DFT results

Q: What does PET-OMat-S (machine-learned potential) give for monoclinic PSSeZr₂ [P2/m] (remark: doubtful: it includes the strain energy of another functional's geometry)?
A: The formation energy referenced to the R-3m phases of Zr₂PS₂ and Zr₂PSe₂ is 0.071 meV atom⁻¹.